Computed values

## SiO2-on-Si(001) system compressed by 1.5% along both in-plane axes, Si atom (bonded to 4 Si at 2.33 to 2.34 Å; 8.9 Å into the Si from the interface) in a stack
r2SCAN ΔSCF on HSE06 geometries results
remark: atoms' shifts narrowly missed their lab check; one small model of the interface; the frozen core made Si's shifts 12% too large in test molecules
ΔBE(Si 2p) vs. the mean in the Si interior: 0.00 eV

## 4H-SiC with SiO2 films on its polar faces (model 3), Si atom (bonded to 4 C at 1.80 to 1.92 Å; 1.8 Å from the defect's centre; 1.3 Å into the 4H-SiC from the interface at the C face (000-1) of 4H-SiC) at a C dangling bond (backed by three Si) (charge -1; 0.7 Å into the 4H-SiC from the interface at the C face (000-1) of 4H-SiC) in a stack
r2SCAN ΔSCF on HSE06 geometries results
remark: atoms' shifts narrowly missed their lab check; one small model of the interface; the frozen core made Si's shifts 12% too large in test molecules
Si 2p core-level shift relative to the same atom in the defect-free structure: -1.00 eV